formula; space group; system; theory; remark; effective mass of electrons [m_e]; experimental value
Ca3SnI8; P3m1; +1% biaxial strain in the (0001) plane, other dimensions held; DFT (LDA); -; 0.37; -
PbSiCl₆; No. 5; -; LAK; -; 1.45; -
RbCl; No. 221; -1% biaxial strain parallel to (110); PBEsol+SOC; -; 0.36; unstrained RbCl (rock salt, Fm-3m): electron mass 1.04 m_e (polaron mass)
Ge₄SSe₂Te; No. 6; -; rev-vdW-DF2; doubtful: the k-points may have missed a band edge, or a crossing of bands; 0.27; -
Na₃CaYSe₄; No. 215; -; DFT-r2SCAN; -; 0.54; -
BaPbSn₂O₆; No. 25; -; DFT-PBEsol; -; 0.24; -
HgZn₄Se₄Te; No. 44; under biaxial strain of +2.4% in the (001) plane, other dimensions fixed; DFT-r2SCAN; -; 0.08; -
ZrGeO₄; No. 65; -; PBE+U; -; 0.36; -